formula	case	functional	remark	result
clean platinum (111) surface	reaction Ru(acac)3 → C15H20O6Ru* + H* (by C-H scission; Ru(acac)3 = tris(acetylacetonato)ruthenium), 1.67 nm² cell	r²SCAN+rVV10	this method missed its lab check on barriers	transition-state energy (relative to the separated reactants) -1.74 eV
native oxide of tungsten, modeled as amorphous WO3 with 4.1 OH per nm²	reaction MoCl5 → MoCl4* + Cl* at a full inhibitor layer of ethanol (bound by EtOH + OH* → C2H5O* + H2O; 3.4 per nm²), 1.46 nm² cell, gas at 10 Pa	transition-state theory on optB88-vdW//r²SCAN+rVV10	not checked against measurements; one patch of a glass that a learned potential made; with estimated vibrations	log10 of the rate constant of the reaction from the adsorbed state in s⁻¹ (400 °C) 11.4
amorphous Al2O3 surface with 7.2 F atoms per nm²	reaction F* + HfCl4 → Cl* + HfFCl3 at a full inhibitor layer of (dimethylamino)trimethylsilane (bound by SiMe3(NMe2) → SiMe3(NMe2)*; 0.9 per nm²), 1.11 nm² cell, gas at 10 Pa	transition-state theory on rev-vdW-DF2//r²SCAN+rVV10	not checked against measurements; from a constrained structure, not a true saddle; one patch of a glass that a learned potential made; the slab has a lower form; with estimated vibrations	Arrhenius activation energy of the reaction from the adsorbed state (250 °C) 0.69 eV; log10 of the rate constant of the reaction from the adsorbed state in s⁻¹ (250 °C) 6.5; log10 of the reverse rate constant in s⁻¹ (250 °C) 6.6; log10 of the reaction probability per collision (250 °C) -0.9
amorphous SiO2 surface with an OH density of 4.1 nm⁻²	reaction OH* + Si(OH)(OtBu)3 → C12H27O4Si* + H2O (Si(OH)(OtBu)3 = tris(tert-butoxy)(hydroxy)silane) at a full inhibitor layer of (dimethylamino)trimethylsilane (bound by SiMe3(NMe2) + H* → SiC3H9* + C2H7N; 2.8 per nm²), less one molecule per cell,, 1.45 nm² cell, gas at 10 Pa	transition-state theory on r²SCAN+rVV10	not checked against measurements; one patch of a glass that a learned potential made; the slab has a lower form; with estimated vibrations	log10 of the rate constant of desorption of the gaseous product in s⁻¹ (250 °C) 9.2; log10 of the reaction probability per collision (250 °C) -13.4
clean copper (111) surface	reaction Ru(tmm)(CO)3 → Ru(tmm)(CO)2* + CO* (Ru(tmm)(CO)3 = tricarbonyl(trimethylenemethane)ruthenium) at a full inhibitor layer of 1-octanethiol (bound by OctSH → C8H17S* + ½ H2; 6.1 per nm²), less one molecule per cell,, 1.48 nm² cell, gas at 10 Pa	transition-state theory on optB88-vdW//r²SCAN+rVV10	not checked against measurements; a higher saddle may lie on the way; an unconfirmed saddle; the inhibitors move aside, over an unknown barrier; with estimated vibrations	log10 of the rate constant of the reaction from the adsorbed state in s⁻¹ (250 °C) -21.3
clean tungsten (110) surface	reaction Hf(NMe2)4 → Hf(NMe2)3* + NMe2* (Hf(NMe2)4 = tetrakis(dimethylamido)hafnium) at a full inhibitor layer of 1-octanethiol (bound by OctSH → C8H17S* + ½ H2; 6.1 per nm²), 1.48 nm² cell, gas at 10 Pa	transition-state theory on optB88-vdW//r²SCAN+rVV10	not checked against measurements; from a constrained structure, not a true saddle; the final products' energy is unknown; the inhibitors move aside, over an unknown barrier; with estimated vibrations	log10 of the net rate per site in s⁻¹, ignoring competing reactions (150 °C) -190.3; log10 of the net rate per site in s⁻¹, ignoring competing reactions (250 °C) -155.3; log10 of the net rate per site in s⁻¹, ignoring competing reactions (350 °C) -131.5
bare Cu(111) versus 4H-SiC(0001), with one OH on each top Si atom	initial uptake of tetrakis(tert-butoxo)hafnium with no inhibitor, precursor at 10 Pa	transition-state theory on optB88-vdW//r²SCAN+rVV10 (no better than guessing on published processes)	r2SCAN+rVV10 missed its lab check on sticking probabilities; first steps on ideal surfaces, not a film's selectivity; the limits are for a further step that takes 1 s or no time; this approach missed its lab check on selectivity	lower limit of log10 of the uptake rate on Cu(111) over that on hydroxylated SiC (250 °C) 1.2; lower limit of log10 of the uptake rate on Cu(111) over that on hydroxylated SiC (350 °C) -0.4; upper limit of log10 of the uptake rate on Cu(111) over that on hydroxylated SiC (250 °C) 4.2; upper limit of log10 of the uptake rate on Cu(111) over that on hydroxylated SiC (350 °C) 4.0
disordered RuO2/Ru(0001) with 3.8 OH nm⁻², a stand-in for ruthenium's native oxide	reaction [C4H9S]* + MoCl5 → Cl* + [C4H9S]MoCl4 at a full inhibitor layer of butanethiol (bound by BuSH + OH* → C4H9S* + H2O; 3.8 per nm²), 1.57 nm² cell, gas at 10 Pa	transition-state theory on rev-vdW-DF2//r²SCAN+rVV10	not checked against measurements; an unconfirmed saddle; its electronic state is in doubt; one patch of a glass that a learned potential made; the adsorbed precursor is ionized, so this holds only at about one per cell; with estimated vibrations	log10 of the net rate per site in s⁻¹, ignoring competing reactions (250 °C) 3.1; log10 of the net rate per site in s⁻¹, ignoring competing reactions (400 °C) 3.0; log10 of the net rate per site in s⁻¹, ignoring competing reactions (550 °C) 2.2
clean molybdenum (110) surface	MoO2Cl2 adsorbed on a full inhibitor layer of pinacolborane (bound by HBpin → BC6H12O2* + ½ H2; 2.6 per nm²), 1.54 nm² cell	transition-state theory on rev-vdW-DF2//r²SCAN+rVV10	not checked against measurements; its electronic state is in doubt; the adsorbed precursor is ionized, so this holds only at about one per cell; with estimated vibrations	Arrhenius activation energy of molecular desorption (400 °C) 0.77 eV; log10 of the rate constant of molecular desorption in s⁻¹ (250 °C) 9.0; log10 of the rate constant of molecular desorption in s⁻¹ (400 °C) 10.7; log10 of the rate constant of molecular desorption in s⁻¹ (550 °C) 11.7
hydroxylated rutile SnO2(110), with 4.7 terminal OH and 4.7 bridging OH per nm²	RuO4 adsorbed, 1.29 nm² cell	ωB97M-V//r²SCAN+rVV10	not checked against measurements; sensitive to the slab's thickness	molecular adsorption energy (negative if bound) -0.44 eV
amorphous HfO2 with 6.7 OH per nm²	reaction O-H* + LaCp3 → O-La(C5H5)2* + CpH (LaCp3 = tris(cyclopentadienyl)lanthanum) at a full inhibitor layer of aniline (bound by aniline + OH* → C6H6N* + H2O; 4.2 per nm²), 1.19 nm² cell	HSE06-D3(BJ)//r²SCAN+rVV10	not checked against measurements; a surface atom is drawn up, over an unknown barrier; an unconfirmed saddle; one patch of a glass that a learned potential made	transition-state energy (relative to the separated reactants) 2.14 eV; activation barrier (from the adsorbed state) 3.06 eV; shift of the transition-state energy by the inhibitor (inhibited less uninhibited surface, each at its best site) 3.47 eV
hydroxylated wz-ZnO(0001) slab with a bridging OH surface density of 5.6 nm⁻²	reaction [C6H6N]* + Hf(NMe2)4 → NMe2* + [C6H6N]Hf(NMe2)3 (Hf(NMe2)4 = tetrakis(dimethylamido)hafnium) at a full inhibitor layer of aniline (bound by aniline + OH* → C6H6N* + H2O; 4.9 per nm²), less one molecule per cell,, 1.44 nm² cell, gas at 10 Pa	transition-state theory on optB88-vdW//r²SCAN+rVV10	not checked against measurements; a higher saddle may lie on the way; a surface atom is drawn up, over an unknown barrier; no saddle was found; the polar slab has an unscreened field; the products lie above the transition state; with estimated vibrations	log10 of the reaction probability per collision (250 °C) -29.5
amorphous Si3N4, surface groups: 4.3 NH2/nm² + 4.3 NH/nm²	bis(cyclopentadienyl)nickel adsorbed, 1.16 nm² cell	r²SCAN+rVV10	one patch of a glass that a learned potential made; the slab has a lower form	shortest distance from the molecule's H to the surface's H 2.15 Å; net Bader charge of the adsorbed molecule -0.01 e
bare TiN(100) surface	reaction SiH3(NSi2H6) → SiH3* + NSi2H6* at a full inhibitor layer of butanethiol (bound by BuSH → C4H9S* + ½ H2; 5.6 per nm²), 1.78 nm² cell, gas at 10 Pa	transition-state theory on rev-vdW-DF2//r²SCAN+rVV10	not checked against measurements; from a constrained structure, not a true saddle; the final products' energy is unknown; the inhibitors move aside, over an unknown barrier; the reference layer relaxed to a lower form; with estimated vibrations	log10 of the net rate per site in s⁻¹, ignoring competing reactions (150 °C) -57.9; log10 of the net rate per site in s⁻¹, ignoring competing reactions (250 °C) -47.5; log10 of the net rate per site in s⁻¹, ignoring competing reactions (350 °C) -40.4
bare Ru(0001) vs. amorphous Si3N4, NH2 and NH densities 4.3 and 4.3 nm⁻²	initial uptake of bis(2,4-dimethylpentadienyl)ruthenium with no inhibitor, precursor at 10 Pa	transition-state theory on optB88-vdW//r²SCAN+rVV10 (no better than guessing on published processes)	r2SCAN+rVV10 missed its lab check on sticking probabilities; first steps on ideal surfaces, not a film's selectivity; one patch of a glass that a learned potential made; the slab has a lower form; this approach missed its lab check on selectivity; uptake on Ru(0001) may be too high; uptake on Si3N4 may be too high	log10 of the uptake rate on Ru(0001) over that on Si3N4 (150 °C) 6.8; log10 of the uptake rate on Ru(0001) over that on Si3N4 (250 °C) 6.7; log10 of the uptake rate on Ru(0001) over that on Si3N4 (350 °C) 6.5
bare CoSi2(111), ending in a Si-Co-Si trilayer	full inhibitor layer of aniline (bound by aniline → C6H6N* + H*), 1.10 nm² cell, 3.6 molecules per nm²	r²SCAN+rVV10	-	work function 3.65 eV
amorphous TiO2 with 4.1 OH per nm², carrying the product of O-H* + RuCp2 → O-Ru(C5H5)* + CpH	reaction Ru(C5H5)* + H2 → RuH(C5H5)* + H* (with that H on an atom that held the fragment), 1.46 nm² cell, gas at 10 Pa	transition-state theory on optB88-vdW//r²SCAN+rVV10	not checked against measurements; a lower path may exist; includes a rearrangement of the surface; one patch of a glass that a learned potential made; the path runs on past a lower product; the product can fall back, so it assumes a further step that takes 1 s	log10 of the net rate per site in s⁻¹, ignoring competing reactions (150 °C) -15.9; log10 of the net rate per site in s⁻¹, ignoring competing reactions (250 °C) -15.0; log10 of the net rate per site in s⁻¹, ignoring competing reactions (350 °C) -14.3; log10 of the net rate per site in s⁻¹, ignoring competing reactions (450 °C) -13.9
amorphous MoO3 with 4.1 OH/nm² (model of the native oxide on Mo)	reaction [C2H5O]* + Ru(tmm)(CO)3 → [C2H5O]Ru(tmm)(CO)2* + CO (Ru(tmm)(CO)3 = tricarbonyl(trimethylenemethane)ruthenium) at a full inhibitor layer of ethanol (bound by EtOH + OH* → C2H5O* + H2O; 3.4 per nm²), less one molecule per cell,, 1.46 nm² cell, gas at 10 Pa	transition-state theory on optB88-vdW//r²SCAN+rVV10	not checked against measurements; from a constrained structure, not a true saddle; one patch of a glass that a learned potential made; with estimated vibrations	log10 of the net rate per site in s⁻¹, ignoring competing reactions (150 °C) -11.9; log10 of the net rate per site in s⁻¹, ignoring competing reactions (250 °C) -9.7; log10 of the net rate per site in s⁻¹, ignoring competing reactions (350 °C) -8.1
bare Rh(111)	MoOCl4 adsorbed, 0.99 nm² cell, gas at 10 Pa	transition-state theory on rev-vdW-DF2//r²SCAN+rVV10	this method missed its lab check on desorption; a lower, reacted state exists; its electronic state is in doubt; r2SCAN+rVV10's magnetism here may be an artefact	log10 of the equilibrium fractional coverage by the intact molecule, ignoring reactions (250 °C) 0.0
hydroxylated hexagonal La2O3(0001) (10.0 OH/nm²)	tricarbonyl(trimethylenemethane)ruthenium adsorbed on a full inhibitor layer of butanethiol (bound by BuSH + OH* → C4H9S* + H2O; 5.8 per nm²), less one molecule per cell,, 1.20 nm² cell	transition-state theory on rev-vdW-DF2//r²SCAN+rVV10	not checked against measurements; the slab has a lower form; the surface has many forms, and lower ones may exist; with estimated vibrations	log10 of the rate constant of molecular desorption in s⁻¹ (150 °C) 12.0
Si(100)-(2×1), with one H on each dimer atom, carrying the product of Mo(MeCp)(CO)2(NO) → Mo(MeCp)(CO)(NO)* + CO	H2 adsorbed, 1.18 nm² cell	r²SCAN+rVV10	-	shortest distance from the molecule's H to the surface's O 2.70 Å
NH2/OH/NH-terminated amorphous Si2N2O (1.7, 3.4 and 3.4 groups/nm², respectively)	reaction O-H* + Hf(NMe2)4 → O-Hf(NMe2)3* + HNMe2 (Hf(NMe2)4 = tetrakis(dimethylamido)hafnium) at a full inhibitor layer of (dimethylamino)trimethylsilane (bound by SiMe3(NMe2) + H* → SiC3H9* + C2H7N; 2.5 per nm²), 1.18 nm² cell, gas at 10 Pa	transition-state theory on ωB97M-V//r²SCAN+rVV10	not checked against measurements; from a constrained structure, not a true saddle; its edge-sharing tetrahedra may be unusually reactive; one patch of a glass that a learned potential made; the slab has a lower form; with estimated vibrations	log10 of the rate constant of the reaction from the adsorbed state in s⁻¹ (250 °C) -30.1
bare Ru(0001)	RuO4 adsorbed on a full inhibitor layer of diethyl sulfide (bound by Et2S → C2H5S* + C2H5*; 2.5 per nm²), less one molecule per cell,, 1.57 nm² cell	r²SCAN+rVV10	not checked against measurements; a structure isn't fully relaxed	molecular adsorption energy (negative if bound) -4.64 eV
TiN(111), with a full layer of NH in the places of the next N versus amorphous SiO2 with 4.1 OH per nm²	initial uptake of Mo(CO)6 with no inhibitor, precursor at 10 Pa	transition-state theory on r²SCAN+rVV10 (no better than guessing on published processes)	this method missed its lab check on sticking probabilities; first steps on ideal surfaces, not a film's selectivity; one patch of a glass that a learned potential made; the slab has a lower form; this approach missed its lab check on selectivity; uptake on NH-covered TiN may be too low	log10 of the uptake rate on NH-covered TiN over that on SiO2 (150 °C) -3.7; log10 of the uptake rate on NH-covered TiN over that on SiO2 (250 °C) -2.7; log10 of the uptake rate on NH-covered TiN over that on SiO2 (350 °C) -2.0